r²SCAN predicts that an O atom (bonded to 2 In, 1 Ga and 1 Zn; to 2 In and 1 Ga without the defect; 3.35 Å from the defect) at interstitial H (charge +1; as a hydroxyl; nearest metals Zn at 2.4 Å, Zn at 2.5 Å, In at 2.7 Å, Ga at 2.7 Å and Zn at 2.8 Å) in amorphous InGaZnO4 (cooled at 3 K/ps) (remark: not checked against measurements; a learned potential made the glass; includes a lasting rearrangement of the glass; without the cell's charged background, about 0.2 eV higher per unit of positive charge; with the core hole its sign may differ) has an initial-state oxygen 1s core-electron binding energy minus its mean value in the film without defects of 0.15 eV and a change in the atom's initial-state O 1s binding energy on introducing the defect of 0.29 eV.